Computed values

Cs₃PS₃ (R3m), Csᵢ⁰ center, periodic cell with 56 atoms
functional: r2SCAN+D4
total magnetization of the cell: 1 μB
maximum local spin moment: 0.228 μB

Zr₅Ge₂Sb (Fmmm), Zrᵢ⁰ center, periodic cell with 32 atoms
functional: BEEF-vdW
density of states within about 0.4 eV of the Fermi energy: 0.766 states/eV per atom

Ru₂RhNi₂Al₅(110) (P4mm), 4.2 Å thick
functional: DFT-r2SCAN
calculated band gap: 0.00 eV

Sc₂N (I4₁/amd)
functional: r2SCAN+rVV10
remark: doubtful: it includes the strain energy of another functional's geometry
ΔEf: -1.47 eV per atom

InNiSn (F-43m), Cu_Ni center, 1 out of 8
functional: DFT (LDA)
density of states within about 0.4 eV of the Fermi energy: 0.384 states/eV per atom

PtTe (P63/mmc)
functional: mBEEF
density of states within about 0.4 eV of the Fermi energy: 0.517 states/eV per atom

orthorhombic niobium tungsten rhenium selenide NbW₂ReSe₈ (Imm2, orthorhombic), neutral Re-on-Se antisite defect (site 1 of 4), 24-atom cell, chemical potentials of the pure elements
functional: MACE-MPA-0 (machine-learned potential)
remark: doubtful: it includes the strain energy of another functional's geometry
energy of formation: 4.77 eV

Na₄CoO₄ (P-1), Cl_O center (site 4 of 4), 1 out of 16
functional: r2SCAN+rVV10
remark: not the ground state
substitution energy E_sub: 0.26 eV